Calculated properties

When HfS2 in R-3m is calculated with HSE06+D3, the V/N is 23.0 A^3/atom.